DFT results

formula & space group & system & theory & result \\
\hline
pyrite-type IrO2 & - & - & r2SCAN meta-GGA & density of states within about 0.4 eV of the Fermi energy 0.616 states/eV per atom; polycrystalline shear modulus in the Voigt-Reuss-Hill approximation 156.9 GPa; Young's modulus (Voigt–Reuss–Hill average) 405.8 GPa; elastic stiffness c11 504.8 GPa; elastic stiffness c12 237.7 GPa; elastic stiffness c44 174.7 GPa \\
Mo2SSe3 & P3m1 & under biaxial strain of +1% in the (0001) plane & DFT-LDA & mean atomic volume 19.1 Å3/atom \\